{"compound": "gas-phase DEA pathway from Co(CO)2(NO)(OH2) to the fragment anion NO⁻ and its neutral counterpart Co(CO)2(OH2)", "method": "B2GP-PLYP-D3(BJ)//ωB97X-D3(BJ)", "remark": "not checked against measurements; spin-contaminated", "thermochemical threshold Eth(0 K) [eV]": 1.99}
{"compound": "BN/RuSi(110) (CsCl-type, Ru/Si-terminated)", "method": "rev-vdW-DF2", "remark": "the surface itself rearranges", "shortest B–Ru bond length between adsorbate and surface [Å]": 1.98, "shortest B–Si bond length between adsorbate and surface [Å]": 2.44, "shortest N–Si bond length between adsorbate and surface [Å]": 1.72, "B–N bond length in the adsorbate [Å]": 1.34}
{"compound": "the gas-phase dissociative ionization e⁻ + WCl5(OH2) → WCl5 + H2O⁺ + 2 e⁻", "method": "B2GP-PLYP-D3(BJ)//ωB97X-D3(BJ)", "remark": "not checked against measurements", "thermochemical threshold Eth(0 K) [eV]": 13.09}
{"compound": "InP", "space_group": "F-43m", "system": "interstitial Na at the coherent twin boundary on (111), a rotation twin, charge +1", "method": "HSE06 on r2SCAN geometries (VASP)", "remark": "not checked against measurements; uncertain by about 0.005 eV from the potential step across the fault", "minimum segregation energy over sites in the planar fault, for the side of the polar fault on which the defect has the lower energy, negative if bound to the fault [eV]": -0.253}
{"compound": "4H-SiC", "system": "Mn on C's site, on the 2a site with 4 Si neighbours at a mean 1.89 Å, with the pure elements as reservoirs", "method": "rev-vdW-DF2 with HSE06 band edges", "remark": "not checked against measurements", "midgap formation energy [eV]": 5.27, "lowest-formation-energy charge state at midgap [e]": 1}
{"compound": "gas-phase reaction HfCp2Me2 + HF → HfCp2MeF + CH4", "method": "transition-state theory on PBE0-D3(BJ)", "remark": "not checked against measurements; the reactants first form a complex; the barrier from the reactants' complex may be much higher", "log10 of the pseudo-first-order rate coefficient (s⁻¹) at 200 °C under 100 Pa of the co-reactant": 2.2, "log10 of the pseudo-first-order rate coefficient (s⁻¹) at 300 °C under 100 Pa of the co-reactant": 2.2, "log10 of the pseudo-first-order rate coefficient (s⁻¹) at 400 °C under 100 Pa of the co-reactant": 2.2}
{"compound": "GaN in the P63mc structure containing 6.1×10²⁰ silicon impurities per cubic centimeter on 1.39% of the gallium lattice positions", "system": "periodic array of neutral dopants, at the undoped r2SCAN lattice, no spin-orbit coupling", "method": "r2SCAN", "remark": "the same calculation in HSE06 missed its lab check", "computed shift in bandgap energy from the undoped to the doped crystal (host-like band edges) [eV]": -0.001}
{"compound": "amorphous InGaZnO4 of low density (5.24 g/cm³)", "system": "O atom (bonded to 2 Ga and 1 Zn; 2.99 Å from the defect) at an O vacancy (charge +2; the missing O was bonded to 1 In, 1 Ga and 1 Zn; nearest metals Zn at 2.2 Å, Ga at 3.0 Å, Zn at 3.4 Å, In at 3.4 Å and Zn at 3.4 Å)", "method": "r2SCAN", "remark": "not checked against measurements; a learned potential made the glass; the structure isn't a minimum in HSE06; includes a lasting rearrangement of the glass; without the cell's charged background, about 0.2 eV higher per unit of positive charge; with the core hole its sign may differ", "O 1s BE shift (initial state only) vs. mean O BE of the defect-free film [eV]": 0.38, "ΔEB(O 1s, initial state) with respect to the same site in the defect-free cell [eV]": -0.04}
{"compound": "chlorinated monoclinic HfO2(-111), with 2.3 terminal Cl and 6.9 bridging Cl per nm²", "system": "recoil ejection of Cl from the surface, kick 25° from the outward normal at a random open azimuth to the Cl atom, which has 1 Cl-Hf bond to the surface and is outermost, 1.31 nm² cell at 0 K", "method": "r2SCAN+rVV10 on r2SCAN geometries", "remark": "not checked against measurements", "E_removal (neutral Cl to infinite separation, unrelaxed) [eV]": 5.44}
{"compound": "P substituting for one Al atom at a depth of 4.7 Å in Al(111)", "method": "rev-vdW-DF2", "h_P above the clean-surface top atomic plane [Å]": -4.29, "P displacement from the ideal lattice site [Å]": 0.41, "d_min(P–Al) [Å]": 2.53, "atoms-in-molecules (AIM) charge of phosphorus [e]": -1.78, "maximum atomic displacement d_max in the host [Å]": 0.08}
{"compound": "step in which adsorbed Si2H6 and adsorbed F react to give adsorbed SiH3SiH2 and adsorbed HF on Mo(111)", "method": "rev-vdW-DF2", "remark": "not checked against measurements", "reaction energy with each species adsorbed separately [eV]": -0.06}
{"compound": "dissociation of adsorbed SiH2I2 into SiHI2* and H* on Si-terminated NbSi2(10-12)", "method": "harmonic transition-state theory on RPBE//rev-vdW-DF2", "remark": "it probably has a faster way to split; no saddle, as the path falls straight to the products; further bonds break past the saddle", "log10 of the backward rate constant in site⁻¹ s⁻¹ at 300 °C and unit coverages": 9.7, "log10 of the reaction probability per incident gas molecule at 300 °C": -2.4}
{"compound": "adsorbed PF3 on Al/Ni-terminated NiAl(110)", "method": "detailed balance with unit sticking on RPBE//rev-vdW-DF2", "remark": "the same calculation in rev-vdW-DF2 missed its lab check on binding energies", "log10(k_des/s⁻¹) at 200 °C": 12.1, "log10(k_des/s⁻¹) at 300 °C": 12.8, "log10(k_des/s⁻¹) at 400 °C": 13.3}
{"compound": "atomic O adsorbed on α-cristobalite SiO2(101) with 4.9 Si-CH3 per nm²", "system": "coverage 0.61 per nm², reacted: CH3O (with CH3 from the surface, on Si)", "method": "r2SCAN+rVV10", "remark": "not checked against measurements; other products may be lower", "ΔE_ads, reactive, from the gas phase (exothermic < 0) [eV]": -5.37}
{"compound": "Ge(111), with one H on each top Ge atom", "system": "etch step (*Ge)GeH3 + H(g) → *Ge• + GeH4(g) (H• breaking the last Ge-Ge back bond; once the site has reacted with 2 H2), 1.25 nm² cell", "method": "r2SCAN+rVV10", "remark": "this method missed its lab check on barriers; no saddle was found; semilocal DFT tends to lower or remove radicals' barriers", "activation energy barrier with the start of the path taken as zero [eV]": 0.00, "effective activation energy Ea,eff (largest rise from any state to any subsequent state, desorption included) [eV]": 0.25}
{"compound": "an isolated pair of neutral La and Lu atoms", "system": "lowest electronic state found, relative to the separate atoms", "method": "scalar-relativistic CCSD(T)", "remark": "not checked against measurements", "V(r = 2 Å) [eV]": 3.847, "V(r = 2.2 Å) [eV]": 0.631, "V(r = 2.4 Å) [eV]": -0.719, "V(r = 2.6 Å) [eV]": -1.220}
{"compound": "wurtzite AlN with Mg on 25% of the cation sites and Ti on 25% of the cation sites", "system": "stress-free, one quasi-random Al24Mg12Ti12N48 cell, single domain", "method": "LDA", "remark": "not checked against measurements", "e33 [C m⁻²]": 2.37, "e31 [C m⁻²]": -0.65, "e15 [C m⁻²]": -0.23, "effective piezoelectric stress coefficient e31,f of a clamped film [C m⁻²]": -2.32}
{"compound": "O vacancy in a stack of orthorhombic Hf0.5Zr0.5O2 between TiN(111) electrodes", "system": "3.6 Å from the electrode's outer plane at interface 2, in the orthorhombic Hf0.5Zr0.5O2, at a site bonded to 2 Hf + 1 Zr, 6.3×10¹³ per cm²", "method": "HSE06", "remark": "one site in one model; includes a false magnetism of the electrode; only its sign was checked against measurements", "ΔSBH for electrons (positive = increase in effective work function) [eV]": 0.04}
{"compound": "the reaction Co(CH3C(O)CHC(CH2)O)(acac)2* → Co(acac)2* + CH3C(O)CHC(CH2)O* on Al/Co-terminated CoAl(110)", "system": "acac: acetylacetonate", "method": "r2SCAN+rVV10//rev-vdW-DF2", "remark": "this method puts whole depositions too far uphill; close to its periodic image, so may depend on the cell's size; the slab's lower magnetic state isn't used", "reaction energy with each species adsorbed separately [eV]": -0.60}
{"compound": "amorphous TiO2 with 4.1 OH per nm²", "system": "reaction O-H* + HfI4 → O-HfI3* + HI, 1.46 nm² cell", "method": "ωB97M-V//r2SCAN+rVV10", "remark": "not checked against measurements; one patch of a glass that a learned potential made", "energy of the adsorbed products relative to the separated reactants [eV]": -1.97, "reaction energy including product desorption, relative to the separated reactants [eV]": -1.43, "desorption energy of the gaseous by-product [eV]": 0.54}
{"compound": "diamond cubic Si", "space_group": "Fd-3m", "system": "C on Si's site next to interstitial Cr, charge 0, spin 2, about Cs symmetry, nucleus: Si with 3 Si at 2.31 to 2.36 Å and 1 Cr at 2.39 Å, 2.39 Å from the atom with the most spin", "method": "HSE06", "remark": "the isotropic part lacks core polarization", "²⁹Si principal hyperfine coupling constant (smallest in magnitude) [MHz]": 37.3, "²⁹Si hyperfine parameter A2 (principal values ordered by magnitude) [MHz]": 39.8, "²⁹Si A-tensor eigenvalue of greatest magnitude [MHz]": 51.4}
{"compound": "dissociation of adsorbed SiH2F into SiH2* and F* on Si-terminated NiSi2(111)", "method": "RPBE//rev-vdW-DF2", "activation energy from the adsorbed reactant [eV]": 0.91}
{"compound": "amorphous Ga2O3", "system": "Ga atom (neighbours O at 1.82, 1.83, 1.86 and 1.89 Å; nearest metal Ga at 2.96 Å; 2.49 Å from the defect) at interstitial H (charge 0; as H on metal; nearest metals Ga at 1.8 Å, Ga at 2.5 Å, Ga at 2.5 Å, Ga at 2.8 Å and Ga at 3.0 Å)", "method": "HSE06 on r2SCAN geometries", "remark": "a learned potential made the glass; this method's Ga and In couplings were 30 to 70% too small in two measured radicals; the isotropic part lacks core polarization; this form is never the stable one in HSE06", "isotropic hyperfine parameter for ⁶⁹Ga [MHz]": -66.8, "⁶⁹Ga principal hyperfine coupling (smallest in magnitude) [MHz]": -64.5, "intermediate-magnitude ⁶⁹Ga A-tensor principal component [MHz]": -66.3, "principal ⁶⁹Ga HFCC (largest in magnitude) [MHz]": -69.8}
{"compound": "Os", "space_group": "P63/mmc", "system": "free-standing 1.08 nm thick (0001) film, 5 atomic layers, 300 K, current along [1-100]", "method": "PBEsol on rescaled r2SCAN geometries", "remark": "not checked against measurements", "ballistic conductance per unit width at E − EF = -0.2 eV [G₀/nm]": 19.7, "ballistic conductance per unit width at E − EF = -0.1 eV [G₀/nm]": 20.5, "ballistic conductance per unit width at E − EF = +0.1 eV [G₀/nm]": 22.2, "ballistic conductance per unit width at E − EF = +0.2 eV [G₀/nm]": 22.1}
{"compound": "gas-phase dissociative ionization e⁻ + Sn(CH2Ph)Cl3 → Sn(CH2Ph)Cl2 + Cl⁺ + 2 e⁻", "method": "r2SCAN-D4//ωB97X-D3(BJ)", "remark": "not checked against measurements", "thermochemical threshold Eth(0 K) [eV]": 16.55}
{"compound": "amorphous In-Ga oxide (In:Ga = 3:1)", "system": "Ga atom (bonded to 5 O; 3.76 Å from the defect) at interstitial H (charge +1; as a hydroxyl; nearest metals In at 2.8 Å, Ga at 2.9 Å, In at 2.9 Å, In at 3.1 Å and In at 3.1 Å)", "method": "HSE06 on r2SCAN geometries", "remark": "such values missed their lab check; a learned potential made the glass; includes a lasting rearrangement of the glass", "nuclear quadrupole coupling constant C_Q of ⁷¹Ga [MHz]": -12.6}
{"compound": "wurtzite-type AlN with scandium substituted on 27.1% of the cation sites", "system": "stress-free, one quasi-random Al35Sc13N48 cell, uniform polarization reversal through the layered hexagonal structure", "method": "r2SCAN", "remark": "the same calculation in r2SCAN+rVV10 missed its lab check; real films switch at far lower fields", "intrinsic coercive field from the maximum slope of the switching path, forward [MV/cm]": 17.3, "ideal coercive field from the steepest point of the switching energy profile, backward [MV/cm]": 16.8}
{"compound": "zinc-blende-type AlN alloyed with Li and V at cation fractions of 16.7% and 16.7%, respectively", "system": "stress-free, one quasi-random Al32Li8V8N48 cell", "method": "HSE06 on r2SCAN+rVV10 geometries", "remark": "not checked against measurements; a structure wasn't relaxed in its final electronic state; a structure has almost no gap, so the k-mesh may be too coarse; an electronic state is unsure; sensitive to the k-mesh or electronic state", "energy difference from the wurtzite phase, E − E_wurtzite [meV per formula unit]": 34.9}
{"compound": "the gas-phase dissociative electron attachment e⁻ + Zn(allyl)2 → Zn(allyl)⁻ + allyl", "method": "B2GP-PLYP-D3(BJ)//ωB97X-D3(BJ)", "remark": "not checked against measurements", "thermochemical threshold Eth(0 K) [eV]": 1.17}
{"compound": "protolytic elimination of C2H6 from Al(C2H5)3 + HCl to form Al(C2H5)2Cl in the gas phase", "method": "transition-state theory with Eckart tunneling on PW6B95-D3(BJ)//ωB97X-D3(BJ)", "remark": "the same calculation in ωB97M-V missed its lab check on rates; overstated, as the saddle lies below the reactants", "log10 rate constant (cm3 molecule-1 s-1, 100 °C, high-P limit)": -12.2, "log10 rate constant (cm3 molecule-1 s-1, 200 °C, high-P limit)": -12.4, "log10 rate constant (cm3 molecule-1 s-1, 300 °C, high-P limit)": -12.5, "log10 rate constant (cm3 molecule-1 s-1, 400 °C, high-P limit)": -12.5}
{"compound": "diffusion of subsurface N toward the Al-terminated θ-CuAl2(001) surface", "system": "the most weakly bound atom of an adsorbed layer of 9.6 N atoms/nm² (7 per cell), with the others left on the surface, from its most stable site up to 2.15 Å deep to that on the surface", "method": "RPBE on rescaled rev-vdW-DF2 geometries", "remark": "not checked against measurements; the layer reconstructs the surface, and other reconstructions may be lower; a whole plane shifted sideways, so it may depend on the slab's size; metastable, as a structure with another adatom moved lies lower; a lower route may have been missed", "overall classical barrier height (ZPE excluded) [eV]": 0.95}
{"compound": "gaseous Ge(vinyl)", "system": "name: vinylgermanium", "method": "B2GP-PLYP-D3(BJ)//ωB97X-D3(BJ)", "remark": "not checked against measurements", "ionisation energy (vertical) [eV]": 6.93, "adiabatic ionization energy [eV]": 6.80, "vertical electron affinity (VEA) [eV]": 0.84, "adiabatic electron affinity EA_ad [eV]": 0.99, "first VDE of the corresponding monoanion [eV]": 0.98}